Simulation summary

glassy Ge14As8Se78 (at.%); r2SCAN (remark: a learned potential made the glass); low-frequency dielectric constant: 8.383
amorphous Si23Se77; r2SCAN (remark: a learned potential made the glass); low-frequency dielectric constant: 6.434
glassy Sn15Ge12Se73 (at.%); r2SCAN (remark: a learned potential made the glass); low-frequency dielectric constant: 11.939
glassy La0.54Si0.46O1.19N0.36; r2SCAN (remark: a learned potential made the glass); low-frequency dielectric constant: 16.491
glassy SiO2–SrO–B2O3 (54.7 mol% SiO2, 40 mol% SrO, 5.3 mol% B2O3); r2SCAN (remark: a learned potential made the glass); low-frequency dielectric constant: 7.697
glassy SiO2–Y2O3 (93 mol% SiO2, 7 mol% Y2O3); r2SCAN (remark: a learned potential made the glass); low-frequency dielectric constant: 5.421
glassy ZrO2-TiO2 (molar ratio 88:12); r2SCAN (remark: a learned potential made the glass); low-frequency dielectric constant: 24.279
glassy C27H32Si41 (mass density 2.045 g cm⁻³); r2SCAN (remark: a learned potential made the glass); low-frequency dielectric constant: 7.669
glassy Si0.84B0.1La0.06O0.47N0.96; r2SCAN (remark: a learned potential made the glass); low-frequency dielectric constant: 8.026
amorphous Sn57In32Ga11 oxide; r2SCAN (remark: a learned potential made the glass); low-frequency dielectric constant: 14.905
glassy In2O3-SnO2-Ga2O3 (molar ratio 52.5:33.3:14.2); r2SCAN (remark: a learned potential made the glass); low-frequency dielectric constant: 15.892
amorphous Hf77Ba23 oxide; r2SCAN (remark: a learned potential made the glass); low-frequency dielectric constant: 16.874
glassy SnO2–Al2O3–In2O3 (81.7 mol% SnO2, 11.2 mol% Al2O3, 7.1 mol% In2O3); r2SCAN (remark: a learned potential made the glass); low-frequency dielectric constant: 14.095
glassy Ge40Si12Te28Se20 (at.%); r2SCAN (remark: a learned potential made the glass); low-frequency dielectric constant: 20.344
amorphous Hf53Ta47 oxide; r2SCAN (remark: a learned potential made the glass); low-frequency dielectric constant: 19.447
glassy Al2O3–La2O3–BaO (81 mol% Al2O3, 9.5 mol% La2O3, 9.5 mol% BaO); r2SCAN (remark: a learned potential made the glass); low-frequency dielectric constant: 9.781
amorphous In83Si9Al8 oxide; r2SCAN (remark: a learned potential made the glass); low-frequency dielectric constant: 14.964
glassy Nb2O5–Ta2O5–ZnO–TeO2 (54.5 mol% Nb2O5, 10.7 mol% Ta2O5, 13.2 mol% ZnO, 21.5 mol% TeO2); r2SCAN (remark: a learned potential made the glass); low-frequency dielectric constant: 23.079
glassy In2O3-SnO2-Ga2O3 (molar ratio 35.9:47.3:16.8); r2SCAN (remark: a learned potential made the glass); low-frequency dielectric constant: 14.326
glassy Ge20Se73S7 (at.%); r2SCAN (remark: a learned potential made the glass); low-frequency dielectric constant: 7.191
glassy Al2O3–SiO2–B2O3–CaO (32.9 mol% Al2O3, 41.4 mol% SiO2, 10 mol% B2O3, 15.7 mol% CaO); r2SCAN (remark: a learned potential made the glass); low-frequency dielectric constant: 6.597
glassy Ge21Sb39Se40 (at.%); r2SCAN (remark: a learned potential made the glass); low-frequency dielectric constant: 25.853
glassy HfO2–La2O3 (73.4 mol% HfO2, 26.6 mol% La2O3); r2SCAN (remark: a learned potential made the glass); low-frequency dielectric constant: 22.718
glassy H10N23Si67 (mass density 2.348 g cm⁻³); r2SCAN (remark: a learned potential made the glass); low-frequency dielectric constant: 11.849